Q: What does GGA-PBEsol give for NbRh (P4/mmm) (+3.6% shear strain between [100] and [001]) (remark: without LO-TO splitting)?
A: The top zone-centre optical mode is 225 1/cm.

Task: estimate the r²SCAN result for Ta$_3$Mn$_3$Ir$_3$Al$_2$Tl (#44) (biaxially strained by -2.25% in the (001) plane).
Answer: largest Al–ligand distance in the first coordination shell 2.626 angstrom and strain component in the direction normal to (001) 2.263 %